Calculated properties

tetragonal AuNbScTi in P4mm, tetragonal by GGA-PBEsol -> volume 17.8 Å³ per atom
orthorhombic Nb$_{4}$Pt in Fmmm, orthorhombic by GGA-PBEsol -> volume 16.9 Å³ per atom
trigonal Ga$_{2}$InN$_{4}$Sc in P3m1, trigonal, 4.5 GPa by r²SCAN -> volume 12.9 Å³ per atom
CaZn2GaSi in I-4m2 by HSE -> volume 18.7 Å³ per atom